Simulation summary

bare TiN(100), reaction Ru(EtCp)(dmpd) → Ru(EtCp)* + dmpd* (Ru(EtCp)(dmpd) = (2,4-dimethylpentadienyl)(ethylcyclopentadienyl)ruthenium) at a full inhibitor layer of acetic acid (bound by AcOH → C2H3O2* + ½ H2; 5.6 per nm²), less one molecule per cell,, 1.78 nm² cell, gas at 10 Pa by transition-state theory on rev-vdW-DF2//r²SCAN+rVV10 (remark: not checked against measurements; a product has no bond to the surface, and might desorb; from a constrained structure, not a true saddle; with estimated vibrations) → log10 of the reverse rate constant in s⁻¹ (250 °C) -3.7